Simulation summary

- Cu2TiMo3Se8 (R-3m): r2SCAN+rVV10 theoretical band gap 0.54 eV
- Hf₄Nb₆CdSn₄C₈ (P2/m): r2SCAN meta-GGA density 9.09 g/cm³, cohesive energy 6.69 eV/atom, states at Fermi level 0.21 per eV per atom
- MgPt₂Ga (I4/mmm): r2SCAN meta-GGA bulk modulus 171 GPa
- Ba₄Nb₃F₂₀ (Cc): r2SCAN meta-GGA volume 16.3 Å³ per atom
- MgP₂ (P4₁2₁2): HSE06 hybrid DFT theoretical band gap 2.15 eV
- Ir₂ReO₆ (P4₂/mnm): r2SCAN meta-GGA shear modulus 98 GPa, Young's modulus 264 GPa
- Na2Ba4Ca3MgB6N12 (C2/m), (010) surface: r2SCAN meta-GGA (remark: may be polar) surface energy 1.16 J/m²
- MgCdGeTe₄ (I4̄): r2SCAN+rVV10 formation energy -0.43 eV per atom